H at an interstitial site in amorphous Ga-Zn oxide (Ga:Zn = 5:1 at. ratio), avg. over sites
functional: HISS + transition-state theory with r2SCAN prefactors
remark: a learned potential made the glass; not checked against measurements
log₁₀ Γ (Γ in s⁻¹), minimum-barrier H hop between metal sites, charge -1, T = 100 °C: 1.9
log₁₀ Γ (Γ in s⁻¹), minimum-barrier H hop between metal sites, charge -1, T = 250 °C: 5.1
log₁₀ Γ (Γ in s⁻¹), minimum-barrier H hop between metal sites, charge -1, T = 400 °C: 6.9

doubly H-occupied O vacancy in amorphous indium gallium zinc oxide (In:Ga:Zn = 5:1:3), avg. over sites
functional: HSE06 + transition-state theory with r2SCAN prefactors
remark: a learned potential made the glass; not checked against measurements; a larger cell would probably lower r2SCAN's barrier at most sites
log10 of the per-second rate, lowest barrier, for 2 M–H → M–H + hydroxyl at charge 0 and 100 °C: -4.3
log10 of the per-second rate, lowest barrier, for 2 M–H → M–H + hydroxyl at charge 0 and 250 °C: 0.6
log10 of the per-second rate, lowest barrier, for 2 M–H → M–H + hydroxyl at charge 0 and 400 °C: 3.4

H_O in a-InGaO (In:Ga = 1:5), avg. over sites
functional: HISS + transition-state theory with r2SCAN prefactors
remark: a learned potential made the glass; not checked against measurements
log10 of the hop rate (s⁻¹) for the lowest-barrier jump of metal-bound H to form a hydroxyl, charge state +1, 100 °C: -6.8
log10 of the hop rate (s⁻¹) for the lowest-barrier jump of metal-bound H to form a hydroxyl, charge state +1, 250 °C: -1.1
log10 of the hop rate (s⁻¹) for the lowest-barrier jump of metal-bound H to form a hydroxyl, charge state +1, 400 °C: 2.1

H at an interstitial site in amorphous In-Ga oxide (In:Ga = 3:1 at. ratio), avg. over sites
functional: r2SCAN + transition-state theory
remark: a learned potential made the glass; not checked against measurements
order of magnitude (log10) of the per-second rate at which the proton moves to another O by its lowest-barrier hop at 100 °C, charge state +1: 7.2
order of magnitude (log10) of the per-second rate at which the proton moves to another O by its lowest-barrier hop at 250 °C, charge state +1: 8.6
order of magnitude (log10) of the per-second rate at which the proton moves to another O by its lowest-barrier hop at 400 °C, charge state +1: 9.6

H_i in a-In-Ga-Zn-O (In:Ga:Zn = 1:4:1), avg. over sites
functional: HSE06 + transition-state theory with r2SCAN prefactors
remark: a learned potential made the glass; not checked against measurements; in r2SCAN it would probably ionise first at some sites; a larger cell would probably lower r2SCAN's barrier at some sites
log10 of the hop rate (s⁻¹) for the lowest-barrier jump of metal-bound H to form a hydroxyl, charge state -1, 100 °C: -2.1
log10 of the hop rate (s⁻¹) for the lowest-barrier jump of metal-bound H to form a hydroxyl, charge state -1, 250 °C: 2.4
log10 of the hop rate (s⁻¹) for the lowest-barrier jump of metal-bound H to form a hydroxyl, charge state -1, 400 °C: 4.8

H_i in a-In-Ga-Zn-O (In:Ga:Zn = 1:2:1), avg. over sites
functional: HISS + transition-state theory with r2SCAN prefactors
remark: a learned potential made the glass; not checked against measurements; in r2SCAN it would probably ionise first at some sites
log₁₀ Γ (Γ in s⁻¹), minimum-barrier H hop between metal sites, charge -1, T = 100 °C: 0.5
log₁₀ Γ (Γ in s⁻¹), minimum-barrier H hop between metal sites, charge -1, T = 250 °C: 4.1
log₁₀ Γ (Γ in s⁻¹), minimum-barrier H hop between metal sites, charge -1, T = 400 °C: 6.1

(H2)_i in amorphous In–Ga–Zn–O (In:Ga:Zn = 1:1:4), mean of void-adjacent sites
functional: DD-PBE0 + transition-state theory with r2SCAN prefactors
remark: a learned potential made the glass; not checked against measurements
common logarithm of the H2 jump rate over the lowest barrier, per second, 100 °C, charge state 0: 0.0
common logarithm of the H2 jump rate over the lowest barrier, per second, 250 °C, charge state 0: 3.5
common logarithm of the H2 jump rate over the lowest barrier, per second, 400 °C, charge state 0: 5.4

doubly H-occupied O vacancy in amorphous indium gallium zinc oxide (In:Ga:Zn = 1:3:6), avg. over sites
functional: HSE06 + transition-state theory with r2SCAN prefactors
remark: a learned potential made the glass; not checked against measurements
log₁₀ Γ (Γ in s⁻¹), minimum-barrier H hop between metal sites, charge 0, T = 100 °C: 2.7
log₁₀ Γ (Γ in s⁻¹), minimum-barrier H hop between metal sites, charge 0, T = 250 °C: 5.7
log₁₀ Γ (Γ in s⁻¹), minimum-barrier H hop between metal sites, charge 0, T = 400 °C: 7.4

V_O-2H complex in a-InZnO with In:Zn = 1:2, avg. over sites
functional: r2SCAN + transition-state theory
remark: a learned potential made the glass; not checked against measurements
log₁₀ Γ (Γ in s⁻¹), minimum-barrier H hop between metal sites, charge 0, T = 100 °C: 6.2
log₁₀ Γ (Γ in s⁻¹), minimum-barrier H hop between metal sites, charge 0, T = 250 °C: 8.3
log₁₀ Γ (Γ in s⁻¹), minimum-barrier H hop between metal sites, charge 0, T = 400 °C: 9.4

H2 as a molecular interstitial in an amorphous Ga2O3 matrix, mean of void-adjacent sites
functional: HSE06 (relaxed in HSE06) + transition-state theory with r2SCAN prefactors
remark: a learned potential made the glass; not checked against measurements
log10 of the lowest-barrier hop rate per second, H2 → H on metal + hydroxyl, charge 0, 100 °C: 0.2
log10 of the lowest-barrier hop rate per second, H2 → H on metal + hydroxyl, charge 0, 250 °C: 3.5
log10 of the lowest-barrier hop rate per second, H2 → H on metal + hydroxyl, charge 0, 400 °C: 5.4

interstitial H in amorphous In-Ga-Zn oxide (In:Ga:Zn = 1:3:2), mean over sites
functional: r2SCAN + transition-state theory
remark: a learned potential made the glass; not checked against measurements; in r2SCAN it would probably ionise first at some sites
log₁₀ Γ (Γ in s⁻¹), minimum-barrier H hop between metal sites, charge -1, T = 100 °C: 2.5
log₁₀ Γ (Γ in s⁻¹), minimum-barrier H hop between metal sites, charge -1, T = 250 °C: 5.4
log₁₀ Γ (Γ in s⁻¹), minimum-barrier H hop between metal sites, charge -1, T = 400 °C: 6.9

interstitial hydrogen in amorphous InGaZnO4 quenched at 3 K/ps, avg. over sites
functional: r2SCAN + transition-state theory
remark: a learned potential made the glass; not checked against measurements; in r2SCAN it would probably ionise first at some sites
log₁₀ Γ (Γ in s⁻¹), minimum-barrier H hop between metal sites, charge -1, T = 100 °C: 3.8
log₁₀ Γ (Γ in s⁻¹), minimum-barrier H hop between metal sites, charge -1, T = 250 °C: 6.5
log₁₀ Γ (Γ in s⁻¹), minimum-barrier H hop between metal sites, charge -1, T = 400 °C: 7.9

an O vacancy holding two H in amorphous In2O3, mean over sites
functional: HSE06 + transition-state theory with r2SCAN prefactors
remark: a learned potential made the glass; not checked against measurements; in r2SCAN it would probably ionise first at some sites
log10 of the per-second rate, lowest barrier, for 2 M–H → M–H + hydroxyl at charge 0 and 100 °C: -2.0
log10 of the per-second rate, lowest barrier, for 2 M–H → M–H + hydroxyl at charge 0 and 250 °C: 2.4
log10 of the per-second rate, lowest barrier, for 2 M–H → M–H + hydroxyl at charge 0 and 400 °C: 4.8

(H2)_i in a-InZnO (In:Zn = 1:3), mean of void-adjacent sites
functional: HISS + transition-state theory with r2SCAN prefactors
remark: a learned potential made the glass; not checked against measurements
log10 of the lowest-barrier hop rate per second, H2 → H on metal + hydroxyl, charge 0, 100 °C: 7.4
log10 of the lowest-barrier hop rate per second, H2 → H on metal + hydroxyl, charge 0, 250 °C: 8.7
log10 of the lowest-barrier hop rate per second, H2 → H on metal + hydroxyl, charge 0, 400 °C: 9.5

H_i in a-In-Ga-Zn-O (In:Ga:Zn = 2:1:3), avg. over sites
functional: DD-PBE0 + transition-state theory with r2SCAN prefactors
remark: a learned potential made the glass; not checked against measurements
order of magnitude (log10) of the per-second rate at which the proton moves to another O by its lowest-barrier hop at 100 °C, charge state +1: 6.6
order of magnitude (log10) of the per-second rate at which the proton moves to another O by its lowest-barrier hop at 250 °C, charge state +1: 8.2
order of magnitude (log10) of the per-second rate at which the proton moves to another O by its lowest-barrier hop at 400 °C, charge state +1: 9.3

H at an interstitial site in amorphous In-Zn oxide (In:Zn = 2:1 at. ratio), avg. over sites
functional: HISS + transition-state theory with r2SCAN prefactors
remark: a learned potential made the glass; not checked against measurements
order of magnitude (log10) of the per-second rate at which the proton moves to another O by its lowest-barrier hop at 100 °C, charge state +1: 3.5
order of magnitude (log10) of the per-second rate at which the proton moves to another O by its lowest-barrier hop at 250 °C, charge state +1: 6.2
order of magnitude (log10) of the per-second rate at which the proton moves to another O by its lowest-barrier hop at 400 °C, charge state +1: 7.6

H_i in a-In-Ga-Zn-O (In:Ga:Zn = 10:1:1), avg. over sites
functional: r2SCAN + transition-state theory
remark: a learned potential made the glass; not checked against measurements
order of magnitude (log10) of the per-second rate at which the proton moves to another O by its lowest-barrier hop at 100 °C, charge state +1: 5.2
order of magnitude (log10) of the per-second rate at which the proton moves to another O by its lowest-barrier hop at 250 °C, charge state +1: 7.4
order of magnitude (log10) of the per-second rate at which the proton moves to another O by its lowest-barrier hop at 400 °C, charge state +1: 8.7

(H2)_i in a-GaZnO (Ga:Zn = 1:5), mean of void-adjacent sites
functional: HISS + transition-state theory with r2SCAN prefactors
remark: a learned potential made the glass; not checked against measurements
common logarithm of the H2 jump rate over the lowest barrier, per second, 100 °C, charge state 0: 0.8
common logarithm of the H2 jump rate over the lowest barrier, per second, 250 °C, charge state 0: 4.1
common logarithm of the H2 jump rate over the lowest barrier, per second, 400 °C, charge state 0: 5.9

(H2)_i in a-InGaO (In:Ga = 2:1), mean of void-adjacent sites
functional: HISS + transition-state theory with r2SCAN prefactors
remark: a learned potential made the glass; not checked against measurements
common logarithm of the H2 jump rate over the lowest barrier, per second, 100 °C, charge state 0: -4.0
common logarithm of the H2 jump rate over the lowest barrier, per second, 250 °C, charge state 0: 0.7
common logarithm of the H2 jump rate over the lowest barrier, per second, 400 °C, charge state 0: 3.3

an O vacancy holding two H in amorphous In-Ga-Zn oxide (In:Ga:Zn = 3:1:2), mean over sites
functional: DD-PBE0 + transition-state theory with r2SCAN prefactors
remark: a learned potential made the glass; not checked against measurements; in r2SCAN it would probably ionise first at some sites; a larger cell would probably lower r2SCAN's barrier at most sites
lg of the lowest-barrier 2 metal–H → H2 rate in s⁻¹, 0 charge state, 100 °C: -1.6
lg of the lowest-barrier 2 metal–H → H2 rate in s⁻¹, 0 charge state, 250 °C: 2.5
lg of the lowest-barrier 2 metal–H → H2 rate in s⁻¹, 0 charge state, 400 °C: 4.9

(H2)_i in a-GaZnO (Ga:Zn = 1:1), mean of void-adjacent sites
functional: HSE06 (relaxed in HSE06) + transition-state theory with r2SCAN prefactors
remark: a learned potential made the glass; not checked against measurements
log10 of the lowest-barrier hop rate per second, H2 → H on metal + hydroxyl, charge 0, 100 °C: 3.6
log10 of the lowest-barrier hop rate per second, H2 → H on metal + hydroxyl, charge 0, 250 °C: 5.9
log10 of the lowest-barrier hop rate per second, H2 → H on metal + hydroxyl, charge 0, 400 °C: 7.2

H at an interstitial site in amorphous In-Zn oxide (In:Zn = 1:5 at. ratio), avg. over sites
functional: HSE06 + transition-state theory with r2SCAN prefactors
remark: a learned potential made the glass; not checked against measurements; in r2SCAN it would probably ionise first at some sites; a larger cell would probably lower r2SCAN's barrier at some sites
log₁₀ Γ (Γ in s⁻¹), minimum-barrier H hop between metal sites, charge -1, T = 100 °C: 0.2
log₁₀ Γ (Γ in s⁻¹), minimum-barrier H hop between metal sites, charge -1, T = 250 °C: 4.0
log₁₀ Γ (Γ in s⁻¹), minimum-barrier H hop between metal sites, charge -1, T = 400 °C: 6.0

interstitial H in amorphous In-Ga oxide (In:Ga = 1:2), mean over sites
functional: HSE06 + transition-state theory with r2SCAN prefactors
remark: a learned potential made the glass; not checked against measurements; in r2SCAN it would probably ionise first at some sites; a larger cell would probably lower r2SCAN's barrier at most sites
log10 of the hop rate (s⁻¹) for the lowest-barrier jump of metal-bound H to form a hydroxyl, charge state -1, 100 °C: -3.0
log10 of the hop rate (s⁻¹) for the lowest-barrier jump of metal-bound H to form a hydroxyl, charge state -1, 250 °C: 1.7
log10 of the hop rate (s⁻¹) for the lowest-barrier jump of metal-bound H to form a hydroxyl, charge state -1, 400 °C: 4.3

interstitial H in amorphous In-Ga-Zn oxide (In:Ga:Zn = 2:1:2), mean over sites
functional: DD-PBE0 + transition-state theory with r2SCAN prefactors
remark: a learned potential made the glass; not checked against measurements; only 4 of 28 sites gave a value; in r2SCAN it would probably ionise first at some sites; a larger cell would probably lower r2SCAN's barrier at most sites
log10 of the hop rate (s⁻¹) for the lowest-barrier jump of metal-bound H to form a hydroxyl, charge state -1, 100 °C: -7.2
log10 of the hop rate (s⁻¹) for the lowest-barrier jump of metal-bound H to form a hydroxyl, charge state -1, 250 °C: -1.3
log10 of the hop rate (s⁻¹) for the lowest-barrier jump of metal-bound H to form a hydroxyl, charge state -1, 400 °C: 2.0